harmonic transition-state theory on optB88-vdW//rev-vdW-DF2 run on the reaction C2H4* → 2 CH2* on W(110) (remark: the same calculation in rev-vdW-DF2 missed its lab check on barriers) finished: decadic logarithm of the forward rate coefficient in s⁻¹ at 200 °C = 5.2, decadic logarithm of the forward rate coefficient in s⁻¹ at 300 °C = 6.6, decadic logarithm of the forward rate coefficient in s⁻¹ at 400 °C = 7.7, log10 of the reverse reaction rate per site in s⁻¹ at unit coverages and 300 °C = 1.9, log10 of the probability of reaction per surface impingement from the gas at 300 °C = 0.0
r2SCAN meta-GGA run on amorphous InGaZnO_x (In/Ga/Zn molar ratio 1/1/4), O atom (bonded to 1 Ga and 3 Zn at 1.90 to 2.15 Å), melt-quench model no. 4, without defects (remark: such values missed their lab check; a learned potential made the glass) finished: ¹⁷O quadrupolar coupling constant C_Q = -2.83 MHz, EFG tensor asymmetry = 0.19